According to r2SCAN+rVV10, the hexagonal Zr2InN(0001)/cubic Cu3TaSe4(110) interface (remark: this method failed a lab check: work of separation) has an ideal work of separation (W_sep) of 2.58 J m⁻².

At the r2SCAN+rVV10 level, the Sb(0001)–Pt-terminated delafossite-type PtCoO2(0001) interface (remark: this method failed its lab check) shows a separation work of 3.14 J m⁻², a metal–substrate work of adhesion Wa (not exceeding 2σ_metal) of 0.60 J m⁻² and an equilibrium contact angle of 0 °.